DFT results

| formula | system | theory | remark | result |
|---|---|---|---|---|
| aqueous oxidation of the Si-Si bond of SiH(OSiH3)(SiH3)-SiH3 (a cluster model of silicon's native oxide) by ClO⁻ | one-step oxidation pathway at c_etchant = 1 M, model with 3 additional explicit H₂O | ωB97M-V/SMD//B3LYP-D4 | this method missed its lab check | Eel(reactant complex) − Eel(separated reactants) -29.4 kJ mol⁻¹; electronic energy of the transition state relative to the separated reactants (2 Si-O bonds form, Si-Si breaks and O-Cl breaks) -29.4 kJ/mol; relative electronic energy of the product complex (separated reactants set to zero) -552.2 kJ mol⁻¹ |
| Br2-induced Ge–Ge bond oxidation in a Ge(GeH3)(OH)2-GeH3 cluster modeling elemental Ge under aqueous conditions | one-step oxidation pathway at c_etchant = 1 M, model with 3 additional explicit H₂O | ωB97M-V/SMD//B3LYP-D4 | this method missed its lab check | Eel(reactant complex) − Eel(separated reactants) -40.8 kJ mol⁻¹; electronic energy of the transition state relative to the separated reactants (2 Ge-Br bonds form, Ge-Ge breaks and Br-Br breaks) 20.9 kJ/mol; relative electronic energy of the product complex (separated reactants set to zero) -305.9 kJ mol⁻¹ |
| Ge–Ge bond scission by HF2⁻ in water for the germanium model cluster GeH2(GeH3)–GeH3 | 1 M etchant, +6 explicit H2O, direct reaction, no adduct formed | ωB97M-V/SMD//B3LYP-D4 | this method missed its lab check | Eel(reactant complex) − Eel(separated reactants) -15.3 kJ mol⁻¹; electronic energy of intermediate IM (target bond cleaved, entering group bonded to the central atom) measured from the separated-reactant limit 101.8 kJ mol⁻¹; electronic energy ΔE of the second TS (transfer of H) measured from the separated reactants 112.2 kJ mol⁻¹; relative electronic energy of the product complex (separated reactants set to zero) -13.1 kJ mol⁻¹ |
| aqueous Si-Ge oxidation by CH3CO3H (SiGe cluster model: SiF3-Ge(SiH3)3) | 3 additional explicit water molecules, 1 M etchant, stepwise oxidation | ωB97M-V/SMD//B3LYP-D4 | this method missed its lab check | Eel(reactant complex) − Eel(separated reactants) -33.5 kJ mol⁻¹; electronic energy of TS1 (Si–O bond formation and H transfer) relative to the separated reactants -25.3 kJ mol⁻¹; Eel(INT1, adduct) − Eel(separated reactants) -43.7 kJ mol⁻¹; electronic energy of TS2 (Si–O bond formation) relative to separated reactants -33.4 kJ mol⁻¹; relative electronic energy of the second intermediate (adduct, separated reactants set to zero) -49.0 kJ mol⁻¹; electronic energy of the third transition state relative to the separated reactants (Ge-O forms, Si-Ge breaks and O-O breaks) -30.2 kJ/mol |